Computed values

crystal & space group & case & theory & result \\
\hline
BaBr2F8 & I-4, no. 82 & - & r2SCAN50 & calculated widest gap near the Fermi level 9.265 eV; calculated gap between filled and empty levels 9.265 eV \\
Zn3Ag4Zr2 (001) & Fmmm, no. 69 & 20.1 Å thin film & r2SCAN & mean distance to the nearest neighbour 2.700 Å; distance between the film's outermost nuclei 18.23 Å; shortest distance between two atoms 2.506 Å \\